First-principles data

Al(C2H5)F2* → Al(C2H5)F* + F* on the Al-terminated Ni2Al3(10-11) surface
functional: harmonic transition-state theory on optB88-vdW//rev-vdW-DF2
remark: the same calculation in rev-vdW-DF2 missed its lab check on barriers
log10(k1/s⁻¹), forward step, T = 200 °C: 7.8
log10(k1/s⁻¹), forward step, T = 300 °C: 8.8
log10(k1/s⁻¹), forward step, T = 400 °C: 9.5
log10 of the reverse rate constant in s⁻¹ at 300 °C, per site at unit coverages: 12.1
log10 of the reaction probability per gas-surface collision at 300 °C: 0.0